Calculated properties

formula, symmetry, system, theory, remark, result
an isolated pair of neutral Nb and La atoms, -, "lowest electronic state found, spin-unrestricted", scalar-relativistic Hartree-Fock, unlike r2SCAN's, net number of unpaired electrons at 2.2 Å 4
gaseous GeH2(iBu), -, name: dihydrido(isobutyl)germanium, ωB97M-V//ωB97X-D3(BJ), not checked against measurements, VIE 7.80 eV; adiabatic ionization energy 6.83 eV; VEA 0.81 eV; EA_ad 1.52 eV; vertical detachment energy (VDE) of the anion 2.03 eV
isolated Pd atom on a suspended pristine 1T-PtSe2 monolayer, -, -, HSE06+rVV10 on r2SCAN+rVV10 geometries, the same calculation in r2SCAN+rVV10 missed its lab check; may not be converged, saddle-point energy for permeation relative to the free atom 0.40 eV
non-crystalline In–Ga–Zn oxide with [In]:[Ga]:[Zn] = 4:2:3, -, "Zn atom (bonded to 4 O at 1.87 to 2.03 Å), defect-free, melt-quenched sample 2", r2SCAN with semicore states, such values missed their lab check; a learned potential made the glass, QCC C_Q for Zn-67 20.3 MHz
Al2Ca, Fd-3m, V(Ca) center, PBEsol + transition-state theory with r2SCAN vibrations, the same calculation in r2SCAN missed its lab check on diffusion in compounds, log10(D_defect / cm² s⁻¹) at 300 °C -7.8
non-crystalline In–Ga–Zn oxide with [In]:[Ga]:[Zn] = 5:1:6, -, "In atom (bonded to 5 O; 3.66 Å from the defect) at an O vacancy (charge +2; the missing O was bonded to 2 In and 2 Zn; nearest metals In at 2.5 Å, Zn at 2.6 Å, Zn at 2.6 Å, Zn at 2.6 Å and In at 2.7 Å)", LAK on r2SCAN geometries, "such values missed their lab check, which had only other elements; a learned potential made the glass", C_Q(¹¹⁵In) 146 MHz
surface-bound Mo(OH) on (10-11)-oriented hexagonal MoSi2 with silicon termination, -, -, r2SCAN+rVV10//rev-vdW-DF2, the same calculation in rev-vdW-DF2 missed its lab check, "reaction energy of formation from solid molybdenum, gaseous H2O and gaseous H2 -0.63 eV"
amorphous InGaZnO4, -, -, HSE06, a learned potential made the glass; not checked against measurements, mean m*e (electron effective mass) 0.261 m₀
monoclinic ZrO2, -, "N(i) center, charge -1, at a 3-fold site of O, C1 symmetry, atom: the defect's N, with 1 O and 3 Zr as neighbours", r2SCAN, the structure may be metastable in r2SCAN, "Einstein frequency along the stiffest axis (all other atoms fixed) 696 1/cm; ν̃_E (intermediate-stiffness axis, all other atoms fixed) 624 1/cm; lowest principal Einstein frequency of the atom with the rest of the lattice held fixed 481 1/cm"
neutral V–O bond hydrolysis in VO(OH)2–OVO(OH)2 (V2O5 cluster model) in water, -, "hydrolysis pathway, in pure water, 3 extra water molecules treated explicitly", ωB97M-V/SMD//B3LYP-D4, "this method missed its lab check; the metal has fewer neighbors than in many solids, so may react far more easily than its film; the metal may hold too few waters; ωB97M-V's barriers on metals are below measured ones; forms with a further bridge, which can be much lower, were left out", "free energy of activation ΔG_act (25 °C, max. rise from reactants or any prior minimum) 67.3 kJ/mol; log10 k (Eyring, per bond, k in s⁻¹, 25 °C, pure water) 1.0"
O-site N dopant in amorphous InGaZnO (In/Ga/Zn = 2/1/3), -, "O site with initial bond lengths O–In = 2.05, 2.28, 2.29 Å and O–Zn = 2.16 Å", HSE06 (relaxed in HSE06), "a learned potential made the glass; not checked against measurements, and a related check on crystals missed; one site in one model", (+1/0) charge transition level below the CBM 0.36 eV; (0/-1) charge transition level below the CBM 0.68 eV; (+1/-1) charge transition level above the VBM 1.66 eV; (+1/0) charge transition level above the VBM 1.82 eV; (0/-1) charge transition level above the VBM 1.50 eV
bare GaN(10-10) surface, -, "reaction Al (adatom) + Ga (top layer) → Al (top layer) + Ga (adatom) (an adatom's exchange into the top layer), cell cross-section 1.32 nm² parallel to the surface", transition-state theory on rev-vdW-DF2//r2SCAN+rVV10, not checked against measurements, lg(k/s⁻¹) at 700 °C 7.4; lg(k/s⁻¹) at 900 °C 8.3; lg(k/s⁻¹) at 1100 °C 8.9
Pd3Bi2S2, I213, r2SCAN-relaxed structure, r2SCAN + spin-orbit coupling, -, G/A (ballistic) across (001) 0.201 ×10¹⁵ S/m²; G/A (ballistic) across (110) 0.204 ×10¹⁵ S/m²; G/A (ballistic) across (111) 0.209 ×10¹⁵ S/m²
wurtzite CdS, -, Ag(Cd) center, HSE06, this charge state isn't settled, Ag–S nearest-neighbour bond length for charge +1 2.39 Å; magnitude of the Ag displacement from its lattice site for defect charge +1 0.82 Å
Ca on the Al site at the 180° domain boundary on the (10-10) plane in wurtzite AlN, -, "inversion domain boundary of zigzag IDB* type, charge state -1, wall area per defect 93 Å²", r2SCAN on r2SCAN+rVV10 geometries, "not checked against measurements; uncorrected for its images' field, which can attract the wall", domain-wall binding energy of the defect (positive = bound) 0.127 eV; magnitude of the defect energy difference between the two domains 0.000 eV
gas-phase reaction Pb(NH2)2 → Pb(NH2) + NH2, -, -, a collision-limit estimate on ωB97M(2)//PBE0-D3(BJ), not checked against measurements, "log10(k∞,max/s⁻¹) at 200 °C -11.2; log10(k∞,max/s⁻¹) at 300 °C -6.3; log10(k∞,max/s⁻¹) at 400 °C -2.8"
β-Si3N4, -, "Os(Si) center, spin-polarized, total moment 2 μB at charge state -4 and 1 μB at charge state -5, not the lowest-energy structure but a metastable one at charge state -4", DD-r2SCAN, one charge is never the lowest (negative U); an unsure charge correction; such values missed their lab check, "Franck–Condon relaxation energy in charge state -4 after a vertical transition from charge state -5 0.74 eV; HR factor, q = -4, starting at the q = -5 geometry 14; effective phonon frequency ħΩ for charge state -4 in the -4/-5 configuration coordinate diagram 42 meV; Franck–Condon relaxation energy in charge state -5 after a vertical transition from charge state -4 0.78 eV; HR factor, q = -5, starting at the q = -4 geometry 15; effective phonon frequency ħΩ for charge state -5 in the -4/-5 configuration coordinate diagram 44 meV"
bare AlAs(110) surface, -, "reaction PH3(g) → PH2* + H* (dissociative adsorption; PH2 goes to the Al atom and H to the As atom) at two bonded surface atoms (bare Al and bare As), cell cross-section 1.36 nm² parallel to the surface", transition-state theory on rev-vdW-DF2//r2SCAN+rVV10, r2SCAN+rVV10 missed its lab check on barriers, "log10 of the rate in s⁻¹ per unoccupied site for gas-phase reactant at 1 Torr crossing the barrier at 400 °C -1.0; log10 of the rate in s⁻¹ per unoccupied site for gas-phase reactant at 1 Torr crossing the barrier at 550 °C -0.3; log10 of the rate in s⁻¹ per unoccupied site for gas-phase reactant at 1 Torr crossing the barrier at 700 °C 0.2; log k (base 10, s⁻¹) referenced to the adsorbed state, T = 400 °C 3.2; log k (base 10, s⁻¹) referenced to the adsorbed state, T = 550 °C 4.9; log k (base 10, s⁻¹) referenced to the adsorbed state, T = 700 °C 6.1"
"PhSH adsorbed on TiN(111), with a full layer of O in the places of the next N", -, "coverage 1.08 × 10¹⁴ cm⁻², molecular state", r2SCAN+rVV10, an idealized termination, "d_min(S_ads···Ti_surf), nonbonded 3.72 Å"
"layered hexagonal AlN co-doped with 16.7 cat% Li and 16.7 cat% V, held flat", -, "fully relaxed, single Al32Li8V8N48 SQS", LDA, "not checked against measurements; a structure wasn't relaxed in its final electronic state; a structure has almost no gap, so the k-mesh may be too coarse; an electronic state is unsure; sensitive to the k-mesh or electronic state", E − Ewz -11.2 meV per formula unit
TaPd2, Immm, -, r2SCAN + spin-orbit coupling, not checked against measurements, "resistivity–mean free path product for transport along a, constant-λ approximation 7.29 ×10⁻¹⁶ Ω m²; product of bulk resistivity and electron mean free path for current along b, with constant mean free path 8.13 ×10⁻¹⁶ Ω m²; ρ₀λ product along c (constant mean free path approximation) 20.5 ×10⁻¹⁶ Ω m²; direction-averaged ρ₀λ product (constant mean free path approximation) 9.72 ×10⁻¹⁶ Ω m²"
a shorted capacitor of polar (Pca21) ZrO2 (001) between Al(111) electrodes, -, "8 cation planes thick, fcc Al strained to fit the film, abrupt single-domain model, polarization counted from cubic fluorite", self-consistent HSE06 on r2SCAN+rVV10 geometries, the same calculation in HSE06 missed its lab check; the electrode is strained by up to 6.5%; a hybrid is unreliable in the metal, n-type Schottky barrier with polarisation pointing away from the interface 1.71 eV; electron barrier Φe at the interface with positive bound polarization charge 1.81 eV; hole SBH at the interface on the tail side of the polarization vector 3.80 eV; p-type SBH (polarization into the interface) 3.70 eV
appearance of H⁺ from gaseous SnH2Cl2 under electron impact (co-products: SnHCl2 + 2 e⁻), -, -, r2SCAN-D4//ωB97X-D3(BJ), not checked against measurements, thermochemical threshold at 0 K 16.49 eV
C, Fd-3m, "N on C's site at the 30° Shockley partial, Burgers vector 1/6⟨112⟩, line along ⟨110⟩, glide plane (111), core structure: glide set, with its core atoms paired along the line, one defect per 10.1 Å of line", r2SCAN, this method missed its lab check in Si, "binding energy to the dislocation (positive = attractive) for a mid-gap Fermi level, charge state 0 at the core and +1 in the bulk 2.33 eV; binding energy to the dislocation in charge state +1 (positive = attractive) 0.75 eV; binding energy to the dislocation in charge state 0 (positive = attractive) 2.94 eV; binding energy to the dislocation in charge state -1 (positive = attractive) 4.07 eV"